DFT results

GeScInSe4 (space group I-4m2), +1% biaxial strain in the (001) plane | PBEsol | cell volume per atom: 23.8 Å³/atom
ZrNbN$_{2}$ (space group P4/mmm) | PBEsol | cell volume per atom: 11.1 Å³/atom
Rb$_{2}$EuIn$_{7}$ (space group Cmcm) | PBE+U | a: 5.160 angstrom | b lattice parameter: 12.27 angstrom | unit-cell parameter c: 20.41 angstrom
Ti$_{2}$Sn (space group P6$_{3}$/mmc), ε$_{biax}$ = +0.5% in the (0001) plane | PBEsol (remark: doubtful) | density of states within about 0.2 eV of the Fermi energy: 0.625 states/eV per atom
B$_{6}$P$_{5}$N (space group Cm), strained +3% in shear between [100] and [010] | PET-OMAD-S+D3(BJ) (machine-learned potential) | strain-induced change in total energy: 4.859 meV/atom | shearing stress (τ): 5.030 GPa
TiSiO4 (space group P2), -2.4% uniaxial strain along [010] | r2SCAN (remark: doubtful) | directionally averaged hole effective mass (harmonic mean): 2.175 m_e
hexagonal diamond elemental silicon, under uniaxial strain of +0.8% in the [0001] direction | rSCAN | m$_{e}$*: 0.27 m_e [observed: unstrained Si (phase not stated): electron mass 0.19 m_e (lowest value of the anisotropic mass)]
AgLi$_{3}$H$_{8}$N$_{4}$ (space group I$\bar{4}$) | WC (remark: doubtful: it includes the strain energy of another functional's geometry) | formation energy per atom: -0.37 eV per atom